First-principles data

formula & symmetry & case & theory & nearest-neighbor distance averaged over all atoms [Å] & Ge-site bond length averaged over the 6 nearest neighbours [Å] \\
\hline
AgRhGeS4 & No. 74 & lattice fixed to that of AgRhSnS4 & r2SCAN & 2.442 & 2.498 \\